Computed values

According to ωB97X-D3(BJ), the gas-phase protolysis Ta((CH3)3CN)(N(CH3)2)3 + HI → Ta((CH3)3CN)(N(CH3)2)2I + HN(CH3)2 has an internuclear separation of the reacting Ta–N bond in the first reactant of 2.00 Å, a MBO(Ta–N) for the reacting bond in the first reactant of 1.06, a Hirshfeld charge of Ta in the first reactant of 0.67 e, a H–I bond length (reacting bond, second reactant) of 1.61 Å and a Mayer bond order of the reacting H-I bond in the second reactant of 0.99.
At the B3LYP-D4/C-PCM level, the third transition state in the aqueous cleavage of the Ta-N bond of TaO(OH)2-NHTaO(OH)2 (a cluster model of the oxidised surface of a nitride of Ta) by H2O2 (keeping its O-O bond) (3 further explicit waters, etchant at 1 mol/L, a path on which the metal first binds the new group; at this point: Ta-N breaks) shows a d(Ta–N) for the bond to the leaving group of 3.029 Å and an imaginary frequency (absolute value) of 87 cm⁻¹.
At the ωB97X-D3(BJ) level, the reactant complex of the gas-phase reaction Ta(N(CH3)2)5 + SiH3OH → Ta(N(CH3)2)4(OSiH3) + HN(CH3)2 (singlet; second reactant: a molecular model of a lone silanol, in its smallest model; surface modeled: silica) shows a distance between the Ta and N atoms whose bond is broken in the reaction of 2.07 Å, a Mayer bond order of the Ta–N bond broken in the reaction of 0.98, a distance between the H and O atoms whose bond is broken in the reaction of 0.96 Å, a Mayer bond order of the H–O bond broken in the reaction of 0.88, a Ta-O bond distance (bond that forms during the reaction) of 2.41 Å and a MBO of the Ta–O bond that forms in the reaction of 0.30.